Computed values

CaLuF5 [C2/c] by DFT-r2SCAN → NN Lu–F separation 2.21 Å, NN Ca–F separation 2.37 Å
BaRh2Bi2 [Fddd] by r²SCAN+rVV10 → NN Rh–Bi separation 2.66 Å, NN Ba–Rh separation 3.48 Å